First-principles data

Calculations on the Al_Cu–Ru_Cu defect pair in cubic copper (Cu) (space group Fm-3m) (108-site supercell, pair separation 3.55 Å, lattice-site separation 3.57 Å, 4 common host neighbors) with RPBE on rescaled r²SCAN geometries (remark: the same calculation in r2SCAN missed its lab check on indium's pairs in Cu and Ag) yield a binding energy (positive for attraction) of 0.049 eV.